Calculated properties

In3AsS3 [Cm], +4.5% uniaxial strain along [001] by DFT-PBEsol → energy relative to the unstrained cell 7.596 meV/atom, uniaxial stress, positive in tension 1.965 GPa
PGaSO₆ [P312] by DFT (r2SCAN) (remark: doubtful) → mean electronic relative permittivity 6.716, long-wavelength refractive index (mean over directions) 2.592
Nb2TiMo2 [I4/mmm] by DFT (r2SCAN) → density 8.455 g/cm³, mean distance to the nearest neighbour 2.773 Å, lattice constant a 3.198 Å, lattice constant c 16.34 Å, mean distance from the Ti site to its 8 nearest neighbours 2.833 Å
ZnSiN2 [I-42d], -0.5% biaxial strain in the (001) plane by hybrid DFT (HSE06) → computed smallest direct gap 4.823 eV
HfZrTa2Ge2 [I4mm] by MACE-MPA-0 (machine-learned potential) → lowest optical phonon at the zone centre (negative if imaginary) 84.91 cm⁻¹
MgCd₄Se₅ [R3m] by DFT (r2SCAN) → volume 28.3 Å³ per atom
Co₂Zn₂Ge [P-3m1] by AM05 (remark: doubtful: it includes the strain energy of another functional's geometry) → energy of formation -0.08 eV per atom
Ti₂GeAsTe₂ [P-4m2] by HSE06+D3(BJ) → energy of formation -0.75 eV per atom
Mg₃N₂ [P-3m1] by DFT (r2SCAN) → volume 11.4 Å³ per atom
Al₃PAs₂ [Imm2] by PET-OMAD-S (machine-learned potential) → bulk modulus 72 GPa
ScPtGa [P-6m2] by mBEEF → density of states within about 0.2 eV of the Fermi level 0.573 states/eV per atom, mean Fermi velocity 4.591 10⁵ m/s
ZnHg₄Se₂Te₃ [I-4m2] by DFT-PBEsol → energy of formation -0.21 eV per atom
W₂MoSi [P4₂/mmc] by LDA (VWN) → density of states within about 0.2 eV of the Fermi level 0.458 states/eV per atom
Pd₂Te [P6₃/mmc] by DFT (r2SCAN) → density of states within about 0.2 eV of the Fermi level 0.592 states/eV per atom
orthorhombic SiS₂, -1% strain applied along the [100] axis by rev-vdW-DF2 → lowest optical phonon at the zone centre (negative if imaginary) 86.26 cm⁻¹
Mg₂Cd₂HgTe₅ [Imm2], +0.8% isotropic strain within the (100) plane by MACE-MPA-0 (machine-learned potential) → volume 36.4 Å³ per atom
Li₃BiSe₃S [Cm] by rev-vdW-DF2 → energy of formation -0.73 eV per atom
La₆Te₄SO [C2/m], P = 2 GPa by hybrid DFT (HSE06) → volume 28.2 Å³ per atom
Lu₂Mn₃NiSn₄ [C222], with the lattice vectors of Lu₂Mn₃NiGe₄ by DFT (r2SCAN) (remark: doubtful: a control may not isolate what it is meant to, or may not be quite as described) → density of states within about 0.2 eV of the Fermi level 0.561 states/eV per atom, spin polarisation near the Fermi level -17.79 %, largest spin moment on one atom 3.095 μB
Ti₃N₂ [R-3c], with the lattice vectors of Zr₃N₂ by hybrid DFT (HSE06) → computed band gap 0.00 eV
CdHgZn2TeSe3 [Cm] by Stillinger-Weber (force field) → volume 26.7 Å³ per atom
Cu₂ZnCl₄ [I-42m] by DFT-PBEsol → volume 21.0 Å³ per atom
SrPt₂B₂C [I4/mmm] by DFT-PBEsol → volume 13.2 Å³ per atom
CuGaSe₂ [P3m1] by hybrid DFT (HSE06) (remark: doubtful: it includes the strain energy of another functional's geometry) → energy of formation -0.53 eV per atom [observed: CuGaSe2 (I-42d): formation enthalpy = -316.6 kJ/mol]
Cu₂GeS₃ [P31m], with the lattice vectors of Cu₂GeSe₃ by DFT (r2SCAN) (remark: doubtful: a control may not isolate what it is meant to, or may not be quite as described) → density of states within about 0.4 eV of the Fermi level 0.431 states/eV per atom
NiAg7 [Fm-3m] by LAK → energy of formation 0.13 eV per atom
TiZrCGe [P-6m2] by DFT-PBEsol → elastic constant C33 282.8 GPa, elastic constant C44 117.7 GPa, Poisson's ratio (Hill average) 0.235, longitudinal speed of sound in a polycrystal 6.813 km/s, transverse speed of sound in a polycrystal 4.011 km/s, elastic Debye temperature 541.8 K
Co₂Si [P-62m] by revTPSS → computed band gap 0.00 eV [observed: Co2Si (Pnma): band gap = 0 eV (metallic, no gap)]
SrCuSeF [P4/nmm], -2% strain applied along the [110] axis by hybrid DFT (HSE06) → lowest optical phonon at the zone centre (negative if imaginary) 61.72 cm⁻¹
CsRbSc₂O₄ [P-6m2] by DFT (r2SCAN) → static permittivity 19.6
FeRh₃Al₂ [P4/mmm], +3% strain applied along the [100] axis by DFT (r2SCAN) → computed band gap 0.00 eV
In₂Ga₂N₃As [P3m1] by HSE03 → density of states within about 0.2 eV of the Fermi level 0.059 states/eV per atom